First-principles data

With BEEF-vdW, we obtain for the (101) face of RhSn2 [I4/mcm, #140] (film 8.5 angstroms in thickness) a work function of 4.55 eV. With r²SCAN+D3(BJ), we obtain for an Al substitutional on Ga (Al_Ga) (site 4 of 6) in ordered GaP0.5Sb0.5 [P1, #1] (substituted fraction x = 1/12) (remark: doubtful: it includes the strain energy of another functional's geometry) a substitution energy of -0.21 eV. Calculations on RbGaF3 [P-1, #2] with HSEsol yield a theoretical band gap of 6.21 eV. Calculations on an O substitutional on N (O_N) (site 4 of 4) in YScN2 [Cmmm, #65] (substituted fraction x = 1/24) with hybrid DFT (HSE06) yield a theoretical gap between filled and empty levels of 0.000 eV. With WC, we obtain for a (110)-oriented film of MgMnRhPt (~9 Å thick) a net moment of 1.09 μB/atom. With MACE-MPA-0 (machine-learned potential), we obtain for the (100) surface of SnS [I4/m] (11.1 Å film) a surface energy of 0.04 J/m2. Calculations on the (010) face of In2Sn5 [Immm, #71] (film 11.2 angstroms in thickness) with hybrid DFT (HSE06) (remark: doubtful) yield a density of states within about 0.2 eV of the Fermi level of 0.412 states/eV per atom. With r²SCAN+rVV10, we obtain for V substituting for Cr in Y2CrFe [R3m] (1 in 7) a substitution energy of -0.23 eV. With hybrid DFT (HSE06), we obtain for a neutral vacancy on the Ta sublattice (V_Ta) in K3ZrTa2O9 [P-3m1, #164] (30-atom supercell, elemental reference states) (remark: doubtful: it includes the strain energy of another functional's geometry) a defect formation energy of 20.34 eV. With hybrid DFT (HSE06), we obtain for a neutral Ge vacancy in AgGeAsO5 [C2/c] (32-atom cell) a theoretical gap between filled and empty levels of 1.522 eV, a net spin moment of the cell of 0.000 μB and a largest spin moment on one atom of 0.505 μB. Calculations on Nb6MoRu [I4/mmm] with hybrid DFT (HSE06) yield a density of states within about 0.4 eV of the Fermi level of 0.572 states/eV per atom. Calculations on beta-Nb2C with hybrid DFT (HSE06) yield a density of states within about 0.4 eV of the Fermi level of 0.340 states/eV per atom. With DFT-PBEsol, we obtain for the (10-11) face of Ag2Al3 [R-3m, #166] (film 5.1 angstroms in thickness) a surface energy of 1.04 J/m2. Calculations on the (001) surface of RbKS [Pnma] (9.4 Å film) with DFT-PBEsol yield a surface energy of 0.26 J/m2. Calculations on the (010) face of ordered InP0.4Sb0.6 [Immm, #71] (film 11.5 angstroms in thickness) with DFT (LDA) (remark: doubtful: it includes the strain energy of another functional's geometry) yield a surface energy of 0.37 J/m2. With DFT-PBEsol, we obtain for Zr3TaMn8 [Cm, #8] a lattice constant a of 8.420 Å, a lattice constant b of 4.864 Å and a lattice constant c of 8.425 Å. With rSCAN, we obtain for the (110) surface of antifluorite Mg2Ge [Fm-3m] (9.0 Å film) an electron affinity of 3.48 eV. With hybrid DFT (HSE06), we obtain for the (110) face of Ti2MoNi [P4/mmm, #123] (film 8.7 angstroms in thickness) a density of states within about 0.2 eV of the Fermi level of 0.584 states/eV per atom. Calculations on a Si substitutional on Al (Si_Al) (site 1 of 2) in ordered Hf0.5Zr0.5PdCuAl [P-4m2, #115] (substituted fraction x = 1/8) with hybrid DFT (HSE06) (remark: doubtful: it includes the strain energy of another functional's geometry) yield a substitution energy of 0.38 eV. With TM, we obtain for a Re substitutional on Sb (Re_Sb) in rhombohedral Sb2Te3 [R-3m, #166] (substituted fraction x = 1/14) a net spin moment of the cell of 1.927 μB and a largest spin moment on one atom of 1.105 μB. Calculations on a P substitutional on As (P_As) (3-fold site) in MoNiAs [P-62m, #189] (substituted fraction x = 1/9) with PBEsol+DMFT yield a largest lasting moment of a d shell in the paramagnet of 0.210 μB and a largest instantaneous moment of a d shell of 1.792 μB. Calculations on a neutral La interstitial (La_i) in MgLa2Rh4Si3 [P-4m2, #115] (30 atoms per supercell) with vdW-DF yield a density of states within about 0.4 eV of the Fermi level of 0.538 states/eV per atom. With r²SCAN+D3(BJ), we obtain for Sb2STe2 [P2/m] a shear modulus (Hill average) of 16.79 GPa, a Young's modulus (Hill average) of 42.16 GPa, a highest zone-centre vibration of the computed cell of 232.8 cm⁻¹ and a Poisson's ratio (Hill average) of 0.256. Calculations on a nanosheet of Sn2GeSe6 [C2/m, #12] (2 ML) with DFT (r2SCAN) yield an ionization energy of 6.12 eV.